Calculated properties

F at the (11-21)[1-100] symmetric tilt grain boundary in hcp Ru, substituting for Ru 2.0 Å from the boundary plane, one solute atom per 0.84 nm²; DFT-r2SCAN (remark: this method missed its lab check); segregation energy from substitutional solution in bulk ruthenium (negative when the solute is bound) -0.68 eV